formula & space group & method & result \\
\hline
Ga$_{2}$S$_{3}$ & P$\bar{3}$m1 & r2SCAN+rVV10 & energy barrier for interlayer sliding 2.20 meV/Å² \\
AgV$_{2}$Se$_{4}$ & P3m1 & r2SCAN+rVV10 & energy barrier for interlayer sliding 1.34 meV/Å²; sliding barrier ΔE$_{slide}$ (larger value if there are two inequivalent gaps) 1.34 meV/Å² \\